- orthorhombic Hf0.5Zr0.5O2(100) film on an amorphous SiO2 substrate, Zr atom (bonded to 6 O at 1.98 to 2.41 Å; 7.3 Å from the defect's centre; 1.5 Å into the orthorhombic Hf0.5Zr0.5O2 from the interface) at an O vacancy with added H (charge +3; 1.4 Å into the amorphous SiO2 from the interface) in a stack: HSE06 ΔSCF (remark: atoms' shifts narrowly missed their lab check; one small model of the interface; the alloy is an ordered stand-in; includes a wider rearrangement of the stack; atoms move off their sites; the passivant doesn't stay bonded at the defect) core-level Zr 3d binding-energy shift (relative to the mean line inside the orthorhombic Hf0.5Zr0.5O2 without the defect) 0.95 eV